Computed values

| Compound | Symmetry | Case | Functional | Result |
|---|---|---|---|---|
| N₂ScZr | #129 | spin-orbit: if heavy | r2SCAN meta-GGA | ρel-ph (T = 300 K, lowest-resistivity direction) 14.43 μΩ-cm; resistivity anisotropy ρ_max/ρ_min 1.82; phonon-limited resistivity at 77 K from the Ziman formula (r2SCAN, including any spin-orbit correction) 1.14 μΩ-cm; d ln ρe-ph/dT at T = 300 K (r2SCAN, SOC-corrected where applicable) 0.459 % per K; Drude relaxation time at 300 K (r2SCAN, with any spin-orbit correction) 8.3 fs; r2SCAN plasma energy including any spin-orbit correction 5.89 eV |
| Ni9In7Ga2 | P-62m | - | r2SCAN meta-GGA | ρel-ph (T = 300 K, lowest-resistivity direction) 3.64 μΩ-cm; resistivity anisotropy ρ_max/ρ_min 8.49; electrical resistivity due to phonon scattering at 77 K, calculated with Ziman's formula and the r2SCAN functional 1.42 μΩ-cm; temperature coefficient of the phonon-limited resistivity at 300 K in r2SCAN 0.360 % per K; Drude relaxation time at 300 K (r2SCAN) 21.3 fs; intraband plasma energy at the r2SCAN level 5.09 eV |
| K₂Mo₃O₁₂Re | #166 | - | DFT (PBEsol) | ρel-ph (T = 300 K, lowest-resistivity direction) 8.97 μΩ-cm; resistivity anisotropy ρ_max/ρ_min 3.25; resistivity due to phonon scattering at 77 K, calculated with Ziman's formula 0.64 μΩ-cm; temperature coefficient of the phonon-limited resistivity at 300 K 0.525 % per K; Drude transport lifetime τtr at T = 300 K 28.6 fs; Drude plasma frequency ωp from PBEsol 3.83 eV |
| Cu₃InS₄ | #121 | - | DFT (PBEsol) | ρel-ph (T = 300 K, lowest-resistivity direction) 23.24 μΩ-cm; resistivity anisotropy ρ_max/ρ_min 1.27; resistivity due to phonon scattering at 77 K, calculated with Ziman's formula 4.28 μΩ-cm; temperature coefficient of the phonon-limited resistivity at 300 K 0.375 % per K; Drude transport lifetime τtr at T = 300 K 13.0 fs; Drude plasma frequency ωp from PBEsol 3.73 eV |
| Mg2InB2 | P-6m2 | spin-orbit: if heavy | r2SCAN meta-GGA | ρel-ph (T = 300 K, lowest-resistivity direction) 6.23 μΩ-cm; resistivity anisotropy ρ_max/ρ_min 5.53; phonon-limited resistivity at 77 K from the Ziman formula (r2SCAN, including any spin-orbit correction) 1.49 μΩ-cm; d ln ρe-ph/dT at T = 300 K (r2SCAN, SOC-corrected where applicable) 0.385 % per K; Drude relaxation time at 300 K (r2SCAN, with any spin-orbit correction) 17.9 fs; r2SCAN plasma energy including any spin-orbit correction 5.65 eV |
| Bi₃Rh | #62 | - | r2SCAN meta-GGA | ρel-ph (T = 300 K, lowest-resistivity direction) 53.43 μΩ-cm; resistivity anisotropy ρ_max/ρ_min 2.58; electrical resistivity due to phonon scattering at 77 K, calculated with Ziman's formula and the r2SCAN functional 19.75 μΩ-cm; temperature coefficient of the phonon-limited resistivity at 300 K in r2SCAN 0.340 % per K; Drude relaxation time at 300 K (r2SCAN) 5.3 fs; intraband plasma energy at the r2SCAN level 3.26 eV |
| GeOTi₃ | #63 | spin-orbit: if heavy | r2SCAN meta-GGA | ρel-ph (T = 300 K, lowest-resistivity direction) 37.32 μΩ-cm; resistivity anisotropy ρ_max/ρ_min 2.28; phonon-limited resistivity at 77 K from the Ziman formula (r2SCAN, including any spin-orbit correction) 4.37 μΩ-cm; d ln ρe-ph/dT at T = 300 K (r2SCAN, SOC-corrected where applicable) 0.411 % per K; Drude relaxation time at 300 K (r2SCAN, with any spin-orbit correction) 12.0 fs; r2SCAN plasma energy including any spin-orbit correction 2.92 eV |
| Ni₅SbTe₂ | #139 | - | r2SCAN meta-GGA | ρel-ph (T = 300 K, lowest-resistivity direction) 20.25 μΩ-cm; resistivity anisotropy ρ_max/ρ_min 11.14; electrical resistivity due to phonon scattering at 77 K, calculated with Ziman's formula and the r2SCAN functional 5.23 μΩ-cm; temperature coefficient of the phonon-limited resistivity at 300 K in r2SCAN 0.354 % per K; Drude relaxation time at 300 K (r2SCAN) 11.5 fs; intraband plasma energy at the r2SCAN level 3.83 eV |
| B₄CScTi₂ | #166 | - | DFT (PBEsol) | ρel-ph (T = 300 K, lowest-resistivity direction) 8.22 μΩ-cm; resistivity anisotropy ρ_max/ρ_min 1.15; resistivity due to phonon scattering at 77 K, calculated with Ziman's formula 0.19 μΩ-cm; temperature coefficient of the phonon-limited resistivity at 300 K 0.567 % per K; Drude transport lifetime τtr at T = 300 K 29.5 fs; Drude plasma frequency ωp from PBEsol 4.40 eV |
| C49 Si₂Zr | - | spin-orbit: if heavy | r2SCAN meta-GGA | ρel-ph (T = 300 K, lowest-resistivity direction) 12.50 μΩ-cm; resistivity anisotropy ρ_max/ρ_min 2.79; phonon-limited resistivity at 77 K from the Ziman formula (r2SCAN, including any spin-orbit correction) 1.39 μΩ-cm; d ln ρe-ph/dT at T = 300 K (r2SCAN, SOC-corrected where applicable) 0.411 % per K; Drude relaxation time at 300 K (r2SCAN, with any spin-orbit correction) 20.5 fs; r2SCAN plasma energy including any spin-orbit correction 3.74 eV |
| Al₉InNi₆Tb₂ | #191 | - | DFT (PBEsol) | ρel-ph (T = 300 K, lowest-resistivity direction) 7.54 μΩ-cm; resistivity anisotropy ρ_max/ρ_min 2.95; resistivity due to phonon scattering at 77 K, calculated with Ziman's formula 1.76 μΩ-cm; temperature coefficient of the phonon-limited resistivity at 300 K 0.381 % per K; Drude transport lifetime τtr at T = 300 K 20.5 fs; Drude plasma frequency ωp from PBEsol 4.21 eV |
| Al₄CuSc | #123 | - | r2SCAN meta-GGA | ρel-ph (T = 300 K, lowest-resistivity direction) 9.30 μΩ-cm; resistivity anisotropy ρ_max/ρ_min 3.00; electrical resistivity due to phonon scattering at 77 K, calculated with Ziman's formula and the r2SCAN functional 1.34 μΩ-cm; temperature coefficient of the phonon-limited resistivity at 300 K in r2SCAN 0.391 % per K; Drude relaxation time at 300 K (r2SCAN) 18.7 fs; intraband plasma energy at the r2SCAN level 4.68 eV |
| Fe2NiPd | P4/mmm | - | DFT (PBEsol) | ρel-ph (T = 300 K, lowest-resistivity direction) 2.66 μΩ-cm; mean spin polarization of the phonon-limited electrical conductivity 87 %; magnitude of the average transport spin polarization (electron–phonon scattering only) 87 %; highest spin polarisation of the phonon-limited conductivity along any direction 88 % |
| LiOsPt | #156 | - | r2SCAN meta-GGA | ρel-ph (T = 300 K, lowest-resistivity direction) 5.23 μΩ-cm; resistivity anisotropy ρ_max/ρ_min 34.03; electrical resistivity due to phonon scattering at 77 K, calculated with Ziman's formula and the r2SCAN functional 1.19 μΩ-cm; temperature coefficient of the phonon-limited resistivity at 300 K in r2SCAN 0.364 % per K; Drude relaxation time at 300 K (r2SCAN) 16.2 fs; intraband plasma energy at the r2SCAN level 6.24 eV |
| FeNi | I41/amd | - | DFT (PBEsol) | ρel-ph (T = 300 K, lowest-resistivity direction) 2.83 μΩ-cm; mean spin polarization of the phonon-limited electrical conductivity 93 %; magnitude of the average transport spin polarization (electron–phonon scattering only) 93 %; highest spin polarisation of the phonon-limited conductivity along any direction 94 % |
| BeSiY | #194 | - | DFT (PBEsol) | ρel-ph (T = 300 K, lowest-resistivity direction) 13.96 μΩ-cm; resistivity anisotropy ρ_max/ρ_min 1.33; resistivity due to phonon scattering at 77 K, calculated with Ziman's formula 1.25 μΩ-cm; temperature coefficient of the phonon-limited resistivity at 300 K 0.423 % per K; Drude transport lifetime τtr at T = 300 K 15.8 fs; Drude plasma frequency ωp from PBEsol 4.51 eV |